* CeTi (R-3m): GGA-PBEsol (remark: doubtful) lattice constant c 15.55 Å